Computed values

## Rb2ZrF6 (P-3m1, trigonal)
PBE0 results
theoretical VBM–CBM gap: 10.00 eV